Calculated properties

At the PET-MAD-S 1.6 (machine-learned potential) level, a (10-10)-oriented TiPd2In surface [P63/mmc, No. 194] (7.6-Å-thick slab) shows an E_surf of 1.7 J m-2.

According to DFT-r2SCAN, a (100)-oriented CsAgCdTe2 surface [I-4m2, No. 119] (4.6-Å-thick slab) has an E_surf of 0.3 J m-2.

According to DFT-PBEsol, Ca3PbCu4As4F4 [I4mm] has a formation enthalpy of -1.5 eV atom⁻¹.

At the DFT-r2SCAN level, a (010)-oriented HgZnSe2 surface [Cm, No. 8] (6.2-Å-thick slab) shows a conduction band minimum below the vacuum level of 4.2 eV.